First-principles data

ωB97M-V//ωB97X-D3(BJ) run on the gas-phase dissociative electron attachment e⁻ + Ti(SMe)4 → Ti(SMe)3 + SMe⁻ (remark: not checked against measurements) finished: Eth (thermochemical, 0 K) = 0.95 eV
r²SCAN+SOC + Boltzmann transport with a constant relaxation time run on intermetallic ScAg2 [I4/mmm, #139], r2SCAN structure (remark: the same calculation in r2SCAN missed its lab check on Hall coefficients for a constant mean free path; the mean Hall coefficient's sign depends on the scattering that is assumed) finished: normal Hall coefficient at 295 K (low field along a, negative for n-type conduction) = -3.10 ×10⁻¹⁰ m³/C, 295 K low-field ordinary Hall coefficient (B along c, electrons negative, holes positive) = 1.28 ×10⁻¹⁰ m³/C, ordinary RH at 295 K (low-field limit, directional average, negative if electron-like) = -1.64 ×10⁻¹⁰ m³/C
RPBE on r²SCAN geometries run on clean (110)-oriented tungsten surface, recoil ejection of W from the surface, kick along the outward normal to the W atom, which has 10 W-W bonds to the surface and is outermost, 0.85 nm² cell at 0 K (remark: the same calculation in r2SCAN missed its lab check on differences between elements' cohesive energies; the free atom's calculated spin isn't the real one's) finished: energy to remove a neutral W atom to infinity without relaxation = 9.48 eV
HSE06 run on elemental silicon-I, C_{i}–Sb_{Si} center, charge 0, spin 1/2, about Cs symmetry, nucleus: Si with 1 C at 1.77 Å, 2 Si at 2.31 Å and 1 Sb at 2.67 Å, 2.74 Å from the atom with the most spin (remark: the isotropic part lacks core polarization) finished: weakest principal silicon-29 hyperfine coupling = -27.8 MHz, intermediate-magnitude principal value of the ²⁹Si hyperfine tensor = -29.1 MHz, ²⁹Si HF tensor principal value Aii (largest in magnitude) = -30.1 MHz
r²SCAN+rVV10 run on low-density amorphous SiO2, reaction Si-O + H2O → Si-OH + H-O of one molecule with one Si-O bond, lowest found in a search over such bonds (remark: this method missed its lab check on reaction energies; the glass is a bond-switching model) finished: overall reaction energy from the free gas molecule and guest-free glass to the product (negative if downhill) = -0.63 eV
r2SCAN run on carborundum (SiC) [P63mc, #186], 4H polytype, in shear on (11-20) along [0001], other stresses relaxed (remark: past the first instability in r2SCAN) finished: normal strain εn across the shear plane at γ = 35% = -3.7 %, normal strain εn across the shear plane at γ = 36.5% = -3.9 %, normal strain εn across the shear plane at γ = 38.5% = -3.9 %
r²SCAN + T-matrix and Boltzmann transport run on zinc-blende aluminum monophosphide [F-43m, #216], point defect Ti_{Al}, charge +1, no free-carrier scattering, 1e20 defects/cm³ (remark: this method missed its lab check on dopants that give free carriers; the defect's scattering is probably a little low) finished: average rate of phonon scattering by defects at 1 THz from bond-stiffness changes alone = 0.14 ns⁻¹, average rate of phonon scattering by defects at 1.5 THz from bond-stiffness changes alone = 0.76 ns⁻¹, average rate of phonon scattering by defects at 2 THz from bond-stiffness changes alone = 2.7 ns⁻¹, average rate of phonon scattering by defects at 3 THz from bond-stiffness changes alone = 18 ns⁻¹, average rate of phonon scattering by defects at 4 THz from bond-stiffness changes alone = 55 ns⁻¹, average rate of phonon scattering by defects at 6 THz from bond-stiffness changes alone = 49 ns⁻¹
rev-vdW-DF2 run on cyclo[CH2CHCHCHCHCH] adsorbed on Mo(110) finished: q_ads (Bader) = -1.02 e, ΔWF on adsorption, 1.12 nm² per adsorbate = -0.83 eV, highest harmonic vibrational frequency of the adsorbate = 3075 cm^-1
r2SCAN run on monoclinic (P21/c) ZrO2 with Gd on 6.25% and Sc on 6.25% of cation sites and compensating vacancies on 3.12% of O sites, stress-free, one quasi-random Zr28Gd2Sc2O62 cell (remark: not checked against measurements) finished: shortest cell edge in the pseudocubic setting = 5.189 Å, median of the three pseudocubic lattice parameters = 5.222 Å, largest of the three pseudocubic cell lengths = 5.339 Å
optB88-vdW//rev-vdW-DF2 run on adsorbed CH2N(CH2)NH2 on Cu(111) (remark: the same calculation in rev-vdW-DF2 missed its lab check) finished: formation energy referenced to gas-phase CH4, NH3 and H2 = 3.90 eV
RPBE run on Σ5 (310)[001] symmetric tilt coincidence-site-lattice boundary in CsCl-type NiAl with Mg occupying the Ni site, one solute atom per 0.78 nm² (remark: not checked against measurements) finished: Δ(2γ_int) per solute atom in the Rice-Wang model, solute at its most stable site on either fracture surface (negative = embrittling) = -1.39 eV
PBE0-D3(BJ) run on gaseous TeMe(tBu) finished: shortest Te-C bond length (center to ligand) = 2.136 Å, longest Te–C distance from central atom to ligand = 2.185 Å, partial charge on the central Te from IAO population analysis = 0.23 e, atoms-in-molecules (AIM) charge of the central Te atom = 0.37 e
HSE06 on r²SCAN geometries run on amorphous In-Ga-Zn-O (In:Ga:Zn = 5:1:6), Zn atom (bonded to 4 O at 1.90 to 2.04 Å) (the lower in coupling of 2 such), defect-free, quenched sample 4 (remark: such values missed their lab check; a learned potential made the glass) finished: ⁶⁷Zn C_Q = -21.8 MHz
LAK on r²SCAN geometries run on amorphous indium-zinc oxide (1:5 In:Zn), metal with a share of the trapped electrons at interstitial H (charge -1; with two electrons trapped on metals) (remark: such values missed their lab check, which had only other elements; a learned potential made the glass; most sites may ionize in a larger cell; some sites include a lasting rearrangement of the glass; most sites are probably less stable than at charge +1) finished: mean magnitude of the ¹¹⁵In quadrupolar coupling constant C_Q over 5 sites where that atom is In = 243 MHz, smallest ¹¹⁵In NMR quadrupolar coupling magnitude C_Q among 5 sites where the atom in question is indium = 122 MHz, ¹¹⁵In nuclear quadrupole coupling constant C_Q (absolute value, maximum over 5 indium sites) = 331 MHz, SD (1σ) of abs(C_Q) for ¹¹⁵In over 5 In sites = 99 MHz
a collision-limit estimate on ωB97M(2)//PBE0-D3(BJ) with Lindemann falloff run on gas-phase reaction Al(N(CH3)2)3 → Al(N(CH3)2)2 + N(CH3)2 (remark: not checked against measurements) finished: log10 of the upper limit to the rate constant in s⁻¹ at 300 °C in 100 Pa of N2 = -15.0
binary-encounter-Bethe (BEB) theory on Hartree-Fock orbitals with an ωB97M-V threshold run on gaseous MoF5(SH), name: pentafluoro(sulfanyl)molybdenum (remark: not checked against measurements; Hartree-Fock's electronic state may differ from DFT's) finished: σ_max (total electron-impact ionization) = 10.9 Å², E(σ_max) for electron-impact ionization = 108 eV
LDA run on boron-doped wurtzite GaN (4.17% of cation sites), (0001) film at -2% biaxial strain, one quasi-random Ga46B2N48 cell, uniform polarization reversal through the layered hexagonal structure finished: spontaneous polarization Ps (half the switched charge along c) = 147.6 μC/cm2
r²SCAN+rVV10 run on amorphous Si4O5N2, reaction Si-N + NH3 → Si-NH2 + H-N of one molecule with one Si-N bond, at one 1.76 Å bond picked as typical, with the attacked Si bonded to 3 O and 1 N, and the leaving N to 3 Si at angles of 111° and 119° to the bond, with the molecule beside it, before it reacts (remark: a learned potential made the glass) finished: attacked-Si Bader charge = 3.22 e, QTAIM charge of the leaving N atom = -2.31 e, Bader effective charge of the N atom originating from the molecule = -1.19 e, partial charge (Bader) on the transferred H = 0.42 e
r2SCAN run on cubic boron monoarsenide [F-43m, #216], point defect Ge_{As}, charge -1 finished: Ge displacement from the ideal lattice site = 0.00 Å
rev-vdW-DF2//r²SCAN+rVV10 run on amorphous HfO2 with 6.7 OH per 100 Å² of surface, reaction O-H* + Hf(NMe2)4 → O-Hf(NMe2)3* + HNMe2 (Hf(NMe2)4 = tetrakis(dimethylamido)hafnium) at a full inhibitor layer of bis(dimethylamino)dimethylsilane (bound by SiMe2(NMe2)2 + H* → SiC4H12N* + C2H7N; 1.7 per nm²), 1.19 nm² cell (remark: not checked against measurements; includes a rearrangement of the surface; one patch of a glass that a learned potential made) finished: ΔE_rxn (separated reactants → adsorbed products) = -0.71 eV, ΔE, separated reactants → separated products = -0.21 eV
r2SCAN run on scandium trialuminide (Al3Sc) [Pm-3m, #221], vacancy-mediated migration of zinc, on Al's site, paired with a vacancy of Al (remark: not checked against measurements) finished: solute–vacancy binding enthalpy at 0 K (positive when the pair is bound) = -0.04 eV
PBEsol run on 2-atom Cu cluster on Ru(0001), with a full layer of H in fcc hollows, unreacted with the surface (remark: the same calculation in r2SCAN+rVV10 missed its lab check; rests on an intact structure that is metastable against reacting with the surface) finished: energy of the heaped or upright form less the flat-lying form = 1.54 eV
r²SCAN+rVV10 on rescaled rev-vdW-DF2 geometries run on single Mg_Al defect 4.7 Å beneath the Al-terminated (001) surface of θ-CuAl2 (remark: the same calculation in rev-vdW-DF2 missed its lab check on pure metals) finished: E_sub (Mg replacing Al, solid Mg and Al as references) = 0.10 eV
HSE06 on r²SCAN geometries run on amorphous In-Ga-Zn-O (In:Ga:Zn = 4:2:3), In atom (neighbours O at 2.10, 2.27, 2.35 and 2.48 Å; nearest metal Zn at 3.13 Å; 1.5 Å from the defect) with the most spin in its sphere at an O vacancy (charge +1; the missing O was bonded to 1 In, 1 Ga and 1 Zn; nearest metals In at 1.5 Å, Zn at 2.1 Å, Zn at 2.8 Å, Ga at 3.2 Å and Ga at 3.4 Å) (remark: a learned potential made the glass; this form is never the stable one in HSE06) finished: atomic s spin population ρs in the PAW sphere = 0.210 electrons, l = 1 projected spin population in the atom's PAW augmentation sphere = 0.067 electrons, d-projected spin population within the atomic PAW sphere = 0.000 electrons
LAK run on MgCu2 [Fd-3m], r2SCAN structure finished: ρ₀ × λ, isotropic constant electron mean free path = 7.81 ×10⁻¹⁶ Ω m²
HISS run on alpha-Al2O3 [R-3c], Cr on Al's site, net spin 2 μB at charge +1 and 3 μB at charge 0 (remark: such values missed their lab check) finished: vertical emission energy for recombination of a conduction band electron with the defect in charge state +1 = 6.54 eV, vertical optical ionization energy, electron to the conduction band, initial charge state 0 = 8.96 eV, photon energy of vertical emission on hole capture at charge 0, if radiative = 0.49 eV, vertical photoionization energy for hole emission from charge state +1 = 2.91 eV
LAK on r²SCAN geometries run on amorphous In-Ga-Zn-O (In:Ga:Zn = 3:1:2), O atom (bonded to 3 In and 1 Zn at 2.05 to 2.16 Å), defect-free, quenched sample 3 (remark: such values missed their lab check; a learned potential made the glass) finished: C_Q(¹⁷O) = 2.46 MHz
PBEsol (partly with r²SCAN force constants) + T-matrix and Boltzmann transport run on ZB indium monophosphide, point defect Ca_{In}, charge -1, no free-carrier scattering, 1e20 defects/cm³ (remark: the same calculation in r2SCAN missed its lab check on dopants that give free carriers; the defect's scattering is probably a little low) finished: phonon heat conductivity at a temperature of 200 K = 24.6 W/(m K), phonon heat conductivity at a temperature of 400 K = 14.1 W/(m K), phonon heat conductivity at a temperature of 600 K = 9.75 W/(m K)
HSE06 on r²SCAN+rVV10 geometries run on germanium-doped tetragonal ZrO2 (P42/nmc) at 6.25% cation substitution, dopants stacked in consecutive adjacent cation planes normal to the polar structure's b axis, stress-free, Zr30Ge2O64 cell (remark: not checked against measurements) finished: ΔE_HOMO relative to the polar Pca2_1 phase, aligned at the anions = -0.16 eV, conduction-band offset relative to the polar Pca21 phase (anion-aligned) = 0.10 eV
HSE06-D3(BJ)//r²SCAN+rVV10 run on MgCl2(10-14), reaction Mg* + 2 Cl* + TMEDA(g) → Mg vacancy + MgCl2(TMEDA)(g) (TMEDA = tetramethylethylenediamine) at a top Mg atom (originally bonded to 5 Cl), 1.56 nm² cell (remark: not checked against measurements) finished: energy of the overall reaction per atom removed = 1.11 eV
RPBE on r²SCAN+rVV10 geometries run on shorted SrVO3(001)/BaTiO3(001)/SrVO3(001) MFM stack (tetragonal P4mm ferroelectric, VO2 electrode termination), 17 cation planes thick, ending in BaO, cubic perovskite SrVO3 strained to fit the film, abrupt single-domain model (remark: not checked against measurements; carriers spilled into the film in r2SCAN+rVV10, so barriers and fields reflect a pinned band edge, not the interface) finished: out-of-plane E-field in the film (negative if depolarizing) = -1.8 MV/cm
RPBE//rev-vdW-DF2 run on reaction Co(Me-amd)* → Co* + Me-amd* on Al/Co-terminated CoAl(110), Me-amd: N,N'-dimethylacetamidinate (remark: may include the slab's own magnetism; the program warned about an electronic state) finished: activation energy from the adsorbed reactant = 0.13 eV